Simulation summary

According to HSE06, on the structure from r2SCAN, O3ScSm in Pnma, #62 has a high-frequency dielectric constant (HSE06) of 4.19. According to HSE06, on the structure from r2SCAN, Gd2Ni2O5 in C2/c, #15 has a high-frequency dielectric constant (HSE06) of 4.84. At the HSE06, on the structure from r2SCANh level, baddeleyite-type NNbO in P21/c, #14 shows a high-frequency dielectric constant (HSE06) of 8.34. At the HSE06, on the structure from r2SCANh level, K3O14V5 in P31m, #157 shows a high-frequency dielectric constant (HSE06) of 3.69. According to HSE06, on the structure from r2SCAN+rVV10, AlAs4In3 in P-43m, #215 has a high-frequency dielectric constant (HSE06) of 10.39. According to HSE06, on the structure from r2SCAN+U, O5Ti2V in C2/c, #15 has a high-frequency dielectric constant (HSE06) of 8.35. At the HSE06, on the structure from r2SCAN level, Gd3InO6 in Ia-3, #206 shows a high-frequency dielectric constant (HSE06) of 3.82. According to HSE06, on the structure from r2SCAN, pyrite-type MgTe2 in Pa-3, #205 has a high-frequency dielectric constant (HSE06) of 8.32. At the HSE06, on the structure from r2SCAN level, Ba2CuO4Sc in P4/mmm, #123 shows a high-frequency dielectric constant (HSE06) of 4.06. According to HSE06, on the structure from r2SCAN+U, NiO in Fm-3m has a high-frequency dielectric constant (HSE06) of 5.11. In experiments on it, the electronic permittivity is 5.4. At the HSE06, on the structure from r2SCAN+U level, MgNi4O8 in R-3m shows a high-frequency dielectric constant (HSE06) of 6.60. According to HSE06, on the structure from r2SCAN+rVV10, BiCuTe2 in P3m1, #156 has a high-frequency dielectric constant (HSE06) of 21.45.